[HSE06 ΔSCF on r2SCAN+rVV10 geometries] (101)-oriented α-cristobalite SiO2 with a single-silanol surface concentration of 4.9 × 10¹⁴ cm⁻², Ru atom (in C5H5O3Ru; bonded to 3 C, and to 2 O of the surface) of the adsorbed product of the step O-Ru(C5H5)* + O3 → O-Ru(C5H5O3)* (earlier: RuCp2 binds at O-H and loses Cp as CpH), surface coverage 0.61 nm⁻² (remark: its lab check passed, but had no case like this; its calibration, in a metal, may not carry over; the product may have lower forms; about the mean of a spin-split line; less sure for a transition metal in a compound): Ru 3d5/2 binding energy (referenced to the vacuum level of the adsorbate-free surface, calibrated to one measured line) = 287.25 eV
[PBEsol ΔSCF on r2SCAN+rVV10 geometries] (110) face of silicon whose topmost atoms each carry a single hydrogen atom, Ru atom (bonded to 4 O) of intact adsorbed RuO4, surface coverage 0.80 nm⁻² (remark: its lab check passed, but had no case like this; its calibration, in a metal, may not carry over; at best metastable, as a reacted form is lower; a bond of the surface opens; less sure, as electrons probably drifted into a level that the hole pulls down; functionals disagree widely; less sure for a transition metal in a compound): Ru 3d5/2 binding energy (referenced to the vacuum level of the adsorbate-free surface, calibrated to one measured line) = 288.22 eV
[RPBE ΔSCF on r2SCAN+rVV10 geometries] clean RuAl(110) surface, surface Ru atom (bonded to 6 Al and 4 Ru, and to 2 C of the adsorbate; 0.2 Å above the adsorbate-free surface's top heavy atom; one of 2 alike) beside intact adsorbed RuCp2, surface coverage 1.00 nm⁻² (remark: its lab check passed, but had no case like this; partly dissociated, with a bond stretched by over 18%; its calibration, in a metal, may not carry over; at best metastable, as a reacted form is lower): Ru 3d5/2 binding energy (referenced to the Fermi level, calibrated to one measured line) = 278.98 eV
[r2SCAN ΔSCF on r2SCAN+rVV10 geometries] O-precovered Ru(0001) (0.25 ML, hcp sites, 2×2), surface Ru atom (bonded to O and 9 Ru, and to Br of the adsorbate; 1.1 Å below the adsorbate-free surface's top heavy atom; one of 2 alike) beside intact adsorbed TiBr4, surface coverage 0.99 nm⁻² (remark: its lab check passed, but had no case like this; partly dissociated, with a bond stretched by over 18%; at best metastable, as a reacted form is lower; a bond of the surface opens): Ru 3d5/2 binding energy (referenced to the Fermi level, calibrated to one measured line) = 280.10 eV, binding energy offset of the ruthenium 3d5/2 photoemission peak from the substrate's own peak = 0.10 eV, initial-state contribution to the Ru 3d5/2 core-level shift relative to the substrate peak = 0.15 eV, final-state term of ΔE_B(Ru 3d5/2) relative to the substrate peak = -0.05 eV
[RPBE ΔSCF on r2SCAN+rVV10 geometries] clean (110) surface of molybdenum, Ru atom (bonded to 6 C, and to 4 Mo of the surface) of intact adsorbed RuCp2, surface coverage 0.89 nm⁻² (remark: its lab check passed, but had no case like this; partly dissociated, with a bond stretched by over 18%; its calibration, in a metal, may not carry over; less sure for a transition metal in a compound): Ru 3d5/2 binding energy (referenced to the Fermi level, calibrated to one measured line) = 279.76 eV